First-principles data

crystal  case  functional  remark  thermodynamic threshold (T = 0 K) [eV]
F atom elimination upon electron attachment to isolated CF₂BrCF₂Br yielding CF₂BrCFBr⁻ as fragments held weakly together  parent molecule: 1,2-dibromotetrafluoroethane  PBE0-D3(BJ)//ωB97X-D3(BJ)  not checked against measurements  1.98
gas-phase DI process e⁻ + SeH(SiH₃) → 2e⁻ + SeH⁺ + SiH₃  -  PBE0-D3(BJ)//ωB97X-D3(BJ)  not checked against measurements  12.96
gas-phase DI channel e⁻ + MoO(NH₂)₂ → 2e⁻ + Mo(NH₂)₂⁺ + O  -  B2GP-PLYP-D3(BJ)//ωB97X-D3(BJ)  not checked against measurements; a ground state's spin is unsure  13.61
Al⁻ + CF₃ channel in DEA to Al(CF₃) in the gas phase  -  B2GP-PLYP-D3(BJ)//ωB97X-D3(BJ)  not checked against measurements  2.70
gas-phase dissociative electron attachment e⁻ + Rh(dmae) → Rh + dmae⁻  dmae: 2-dimethylaminoethoxo  B2GP-PLYP-D3(BJ)//ωB97X-D3(BJ)  not checked against measurements; a ground state's spin is unsure; an atom's spin-orbit lowering may be too small  1.53
gas-phase ion-pair formation e⁻ + FeCpMe(CO) → FeCp(CO)⁺ + CH3⁻ + e⁻  -  B2GP-PLYP-D3(BJ)//ωB97X-D3(BJ)  not checked against measurements; a ground state's spin is unsure  9.11
the gas-phase dissociative ionization e⁻ + ZnEt(NHMe) → ZnEt + NHMe⁺ (rearranged) + 2 e⁻  -  r2SCAN-D4//ωB97X-D3(BJ)  not checked against measurements  9.15
dissociative ionization of gaseous CF₃OCH₃ into CF₃OCH₂ + H⁺ + 2 e⁻ by electron impact  parent molecule: methyl trifluoromethyl ether  PBE0-D3(BJ)//ωB97X-D3(BJ)  -  17.75
the gas-phase dissociative electron attachment e⁻ + InMe(OSiMe3) → InMe⁻ + OSiMe3  -  B2GP-PLYP-D3(BJ)//ωB97X-D3(BJ)  not checked against measurements  2.64
dissociative ionization of gaseous WFCl₃ into WFCl₂ + Cl⁺ + 2 e⁻ by electron impact  -  r2SCAN-D4//ωB97X-D3(BJ)  not checked against measurements  16.99
gas-phase dissociative electron attachment e⁻ + NMe3 → CH2NMe2⁻ + H  parent molecule: trimethylamine  r2SCAN-D4//ωB97X-D3(BJ)  not checked against measurements  4.10
gas-phase dissociative ionization e⁻ + Mo(NtBu)(NH2)2 → Mo(NH2)2 + NtBu⁺ (rearranged) + 2 e⁻  -  ωB97M-V//ωB97X-D3(BJ)  not checked against measurements; a ground state's spin is unsure  10.45